DFT results

Calculations on the band of the umbrella of SiH3 bonded to Ge (one mode per cell) at the reacting site after the step SiH3CH3(g) → SiH3* + CH3* (at neighbouring atoms of two dimers in one row (bare Ge and bare Ge)) on Si(001)-2×1 with adsorbed H on all spectator sites (A_cell = 2.4 nm²) with rev-vdW-DF2 (remark: the product may have lower forms) yield a harmonic wavenumber of 827 cm-1.
Calculations on the band of the umbrella of CH3 bonded to O (mixed with the antisymmetric deformation of CH3 bonded to C; one mode per cell) at the reacting site after the step O-H* + Hf(MeCp)2Me(OMe) → O-Hf(MeCp)2(OMe)* + CH4 on α-cristobalite SiO2(101) slab bearing 4.9 single silanols (≡Si-OH) per square nanometer of surface (A_cell = 1.6 nm²) with r²SCAN+rVV10 (remark: such values missed their lab check in r2SCAN+rVV10; the product may have lower forms) yield a harmonic wavenumber of 1468 cm-1.